First-principles data

compound & space group & case & functional & remark & result \\
\hline
lithium aluminum selenide & Pna21, orthorhombic & (0 0 1) slab & r2SCAN meta-GGA & perhaps lowered by a distortion & surface formation energy 0.57 J m⁻² \\
MgCdSe2 & P-4m2 & Sb on Se's site & r2SCAN+rVV10, against HSE06's band edges & - & donor ionization energy 1.78 eV; acceptor CTL w.r.t. VBM 1.32 eV; min(E$_{T}$ − E$_{V}$, E$_{C}$ − E$_{T}$) for the deepest defect level 1.18 eV; defect-related photoluminescence (PL) peak energy 0.95 eV; classical capture barrier 0.61 eV \\
Zn$_{2}$Si$_{2}$SbAs$_{3}$ & C2, monoclinic & - & HSE06 hybrid DFT & - & computed smallest direct gap 1.39 eV; computed fundamental gap including spin–orbit effects 1.29 eV \\
Ag$_{2}$Te$_{2}$Se & R$\bar{3}$m, rhombohedral & - & r2SCAN+rVV10 & - & ΔE$_{f}$ -0.01 eV atom⁻¹ \\